DFT results

## Sc6Sn2B (#225)
r2SCAN results
number of interstitial electrons per formula unit: 0.44

## BiSbTeSe2 (R3m)
r²SCAN+rVV10 results
m_h* (ab plane): 0.36 m_0
hole effective mass along [001]: 0.39 m_0

## Sr2PtCuIn4 (#38)
r2SCAN results
average Bader volume of Sr: 20.0 Å^3
average Bader volume of Pt: 28.0 Å^3
average Bader volume of Cu: 19.8 Å^3
average Bader volume of In: 27.2 Å^3

## ordered Hf0.5Zr0.5Fe (#225)
r2SCAN results
ħω_p: 4.01 eV
root-mean-square Fermi velocity: 5.27 ×10⁵ m/s
ρ_0 × λ: 16.9 ×10⁻¹⁶ Ω m²

## Cs2CaZn2O4 (#12)
r2SCAN results
volume: 17.5 Å3/atom

## Zr2PdBe2 (P4/mbm)
r2SCAN results
Zr 4d contribution to N(E_F) in states per eV per Zr atom: 0.93
Pd 4d contribution to N(E_F) in states per eV per Pd atom: 0.21

## Cs2HgTl2Te2 (#12)
r²SCAN+rVV10 shifted to the HSE06 gap results
long-wavelength limit of the optical refractive index n_∞: 2.86
ε_∞: 8.15
optical constant n at 589 nm: 3.74
optical anisotropy Δn in the long-wavelength limit: 0.580
birefringence (λ = 589 nm): 1.299
direct optical absorption onset E_onset at 1 μm⁻¹: 1.46 eV

## ordered SnTa0.5Nb0.5Se2 (#187)
r2SCAN results
number of electrons in occupied 5s states per Sn atom: 1.8
band center ε_5s − E_F of occupied Sn states: -6.55 eV
number of electrons in occupied 5p states per Sn atom: 2.1
band center ε_5p − E_F of occupied Sn states: -3.14 eV
number of electrons in occupied 5d states per Ta atom: 4.0
band center ε_5d − E_F of occupied Ta states: -2.86 eV